[r2SCAN on r2SCAN+rVV10 geometries] T-phase (P42/nmc) ZrO2 (001) film with 6 layers of metal ions and vacuum on both sides, indexed on a 3.6 × 3.6 × 5.2 Å cell, with 1 × (O replaced by 2 F) on each face per 26 Å² cell (remark: not checked against measurements; the film left that phase as it relaxed, and what it became depends on the search; the bare film is only metastable): total-energy change per oxygen atom of the bare film replaced by 2 F, with uptake of HF and release of H2O (exothermic if negative) = -2.728 eV
[LDA on r2SCAN+rVV10 geometries] substrate-free Hf0.5Zr0.5O2 film with a thickness of 6 cation layers, cut parallel to the (010) plane of the polar Pca21 crystal, polar axis c, Hf and Zr in alternate planes, with 2 × (O replaced by NH) on each face per 27 Å² cell (remark: not checked against measurements; the bare film is only metastable): reaction energy relative to the bare film per O replaced by NH, with NH3 consumed and H2O released (negative if favorable) = 0.755 eV
[one-shot HSE06 on r2SCAN+rVV10 orbitals and geometries] T-phase (P42/nmc) HfO2 (101) film with 5 layers of metal ions and vacuum on both sides, indexed on a 3.6 × 3.6 × 5.2 Å cell, with 2 × (O replaced by 2 F) on each face per 45 Å² cell (remark: not checked against measurements; the bare film is only metastable; it may have no barrier to the lower form; only metastable): total-energy change per oxygen atom of the bare film replaced by 2 F, with uptake of HF and release of H2O (exothermic if negative) = -2.106 eV, IE shift vs. bare film (from bulk Ev, avg. of both faces) = 1.54 eV